crystal	space group	functional	largest local magnetic moment (spin contribution) [μ_B]
rubidium magnesium vanadium fluoride RbMgVF6	No. 74	PBE+U	1.900